Simulation summary

harmonic transition-state theory on optB88-vdW//rev-vdW-DF2 gives the decomposition step of surface-bound cyclic C(CH2CH3)CH2CH2CH2CHCH to cyclic C(CH2CH3)CH2CH2CHCHCH plus adsorbed H on Mo(321) (remark: the same calculation in rev-vdW-DF2 missed its lab check on barriers) a log10(kf/s⁻¹) at 200 °C of 6.7, a log10(kf/s⁻¹) at 300 °C of 7.7, a log10(kf/s⁻¹) at 400 °C of 8.5 and a 300 °C reverse rate constant per site at unit coverages, log10(k/s⁻¹) of 3.3.

harmonic transition-state theory on optB88-vdW//rev-vdW-DF2 predicts that the elementary step Ru(CH3)Cl3* + H* → RuCl3* + CH4* on Ru(0001) (remark: the same calculation in rev-vdW-DF2 missed its lab check on barriers; the saddle is only one stage's, and another may be higher; DFT didn't follow the whole path) has a common logarithm of the rate constant of the forward reaction in s⁻¹ per site, at 200 °C and unit coverages of 6.6, a common logarithm of the rate constant of the forward reaction in s⁻¹ per site, at 300 °C and unit coverages of 7.8, a common logarithm of the rate constant of the forward reaction in s⁻¹ per site, at 400 °C and unit coverages of 8.7 and a 300 °C reverse rate constant per site at unit coverages, log10(k/s⁻¹) of 8.1.

harmonic transition-state theory on optB88-vdW//rev-vdW-DF2 gives the reaction SiN(CH3)2* + H* → HN(CH3)2* + Si* on Co/Si-terminated CoSi(100) (remark: the same calculation in rev-vdW-DF2 missed its lab check on barriers; the saddle is only one stage's, and another may be higher; DFT didn't follow the whole path) a common logarithm of the rate constant of the forward reaction in s⁻¹ per site, at 200 °C and unit coverages of 5.9, a common logarithm of the rate constant of the forward reaction in s⁻¹ per site, at 300 °C and unit coverages of 7.3, a common logarithm of the rate constant of the forward reaction in s⁻¹ per site, at 400 °C and unit coverages of 8.3 and a 300 °C reverse rate constant per site at unit coverages, log10(k/s⁻¹) of 5.0.

harmonic transition-state theory on rev-vdW-DF2 predicts that the reaction CpH* → (Cp)* + H* on Ni/Si-terminated NiSi(010) (axes b < a < c) (remark: this method missed its lab check on barriers) has a log10(kf/s⁻¹) at 200 °C of 4.9, a log10(kf/s⁻¹) at 300 °C of 6.4, a log10(kf/s⁻¹) at 400 °C of 7.5, a 300 °C reverse rate constant per site at unit coverages, log10(k/s⁻¹) of 5.9 and a log10 of the reaction probability per gas-surface collision at 300 °C of 0.0.